Computed values

LAK on r²SCAN geometries run on amorphous InGaZnO4, O atom (bonded to 2 In and 1 Ga; to 1 In and 2 Ga without the defect; 1.87 Å from the defect) at an O vacancy (charge +2; the missing O was bonded to 3 In and 1 Ga; nearest metals In at 2.2 Å, Ga at 2.2 Å, In at 2.4 Å, In at 2.9 Å and Zn at 3.5 Å) (remark: such values missed their lab check; a learned potential made the glass) finished: oxygen-17 quadrupolar coupling C_Q = 4.24 MHz